First-principles data

crystal	symmetry	system	functional	interatomic distance of the most elongated Si-Bi neighbor pair at 17.5% applied shear strain [Å]	interatomic distance of the most elongated Si-Bi neighbor pair at 21% applied shear strain [Å]	interatomic distance of the most elongated Si-Bi neighbor pair at 24.5% applied shear strain [Å]	interatomic distance of the most elongated Si-Bi neighbor pair at 28% applied shear strain [Å]	interatomic distance of the most elongated Si-Bi neighbor pair at 31.5% applied shear strain [Å]	interatomic distance of the most elongated Si-Bi neighbor pair at 35% applied shear strain [Å]
silicon	Fd-3m	ordered Bi-for-Si substitution (1 per 16 Si sites), neutral Si15Bi supercell, space group F-43m, (111)[11-2] shear, all other stress components relaxed	r²SCAN	2.645	2.651	2.659	2.672	2.687	2.708